Computed values

ordered Hf0.5Zr0.5O2 [Pc], Ga–W defect pair (Ga_Hf–W_Hf), polar orthorhombic phase, Hf and Zr in alternate (001) planes, charge -2, spin 3/2, about C1 symmetry, nucleus: Zr with 7 O at 2.04 to 2.25 Å, 3.43 Å from the atom with the most spin | HSE06 (remark: hardly checked against measurements for such a metal; the isotropic part lacks core polarization) | axial hyperfine parameter b of ⁹¹Zr (defined by A∥ = a + 2b) 0.27 MHz